We ran r2SCAN on interstitial Mn in α-Si3N4 [P31c] (remark: a lower state may be missing) and found that its local magnetic moment on the Mn atom in charge state -3, within its PAW sphere is 2.14 μB.
When a Mn atom occupying an Al lattice site in Al7BN8 [Cm] (an ordered alloy, on the 4b site with 4 N neighbours at a mean 1.90 Å) is calculated with r2SCAN, the local magnetic moment on the Mn atom in charge state +3, within its PAW sphere is 1.19 μB, the local magnetic moment on the Mn atom in charge state +2, within its PAW sphere is 1.88 μB, the local magnetic moment on the Mn atom in charge state +1, within its PAW sphere is 2.75 μB, the local magnetic moment on the Mn atom in charge state 0, within its PAW sphere is 3.57 μB, the local magnetic moment on the Mn atom in charge state -1, within its PAW sphere is 4.23 μB and the local magnetic moment on the Mn atom in charge state -2, within its PAW sphere is 3.93 μB.